compound; space group; functional; absorption cross section per unit volume of a small sphere in water from 400 to 700 nm [μm²/μm³]; absorption cross section per unit volume of a small sphere in water from 700 to 1350 nm [μm²/μm³]
BaSrPtAg; Amm2; r²SCAN; 21; 9.0
Na3AgGe; Cmcm; r²SCAN; 15; 2.8
TaS3; P2_1/m, no. 11; r2SCAN+rVV10; 17; 3.2
Pd6AuGe; P4/mmm, no. 123; r²SCAN; 17; 4.6
ZrAu6Al; C2/m, no. 12; r²SCAN; 14; 3.4
HfRhZnAl; F-43m, no. 216; r²SCAN; 12; 2.4
ZrInSb; P4/nmm, no. 129; r2SCAN+rVV10; 11; 3.4
TiRu6Si5; Cmmm, no. 65; r²SCAN; 6.3; 4.3
ZrNi6Ga; P4/mmm, no. 123; r²SCAN; 13; 2.7
Ni2IrCu2Zn2; C2/m, no. 12; r²SCAN; 15; 3.7
BaLa5P6; C2/m; r2SCAN+rVV10; 12; 7.9
ScMgAl; P6_3/mmc, no. 194; r²SCAN; 14; 4.3
Sc6Sn2CO; Fm-3m, no. 225; r²SCAN; 13; 7.8
Y3RuZn8; R3m, no. 160; r²SCAN; 15; 4.6
GdMgAg2; Fm-3m, no. 225; r²SCAN; 33; 6.5
Ba4BiAs2; I-42d, no. 122; r2SCAN+rVV10; 11; 7.4
Y6GeP2Se3; C2/m; r²SCAN; 13; 15
Ti4AuSiN2; P-6m2, no. 187; r²SCAN; 16; 4.3
ordered Na0.5Li1.5Ge; Pnma, no. 62; r²SCAN; 24; 8.0
Zr4O; Pm-3m, no. 221; r²SCAN; 14; 4.4
LaIrPH; P4/nmm, no. 129; r²SCAN; 14; 4.5
UPd2Ge2; I4/mmm, no. 139; r²SCAN; 20; 7.0
Au2TaAl; P4mm, no. 99; r²SCAN; 13; 5.5
Fe3Co; Imma, no. 74; r²SCAN; 14; 5.7
Sc3Mg2Ir; Cmmm, no. 65; r²SCAN; 21; 5.2
Ca2IrGa12; P4/mmm; r²SCAN; 12; 4.9
Tb2Pd2In; P4/mbm, no. 127; r²SCAN; 19; 6.6
Cr2MnZn; P4mm, no. 99; r²SCAN; 8.9; 4.6
Zr5RuRh4; P4/mmm; r²SCAN; 16; 6.7
RhAl4Ge; I41/amd; r²SCAN; 9.5; 8.2
ordered Ba0.5Ca0.5CuP; P-3m1, no. 164; r²SCAN; 9.9; 1.5
Ba2Ag12Al5; R-3m, no. 166; r²SCAN; 21; 3.8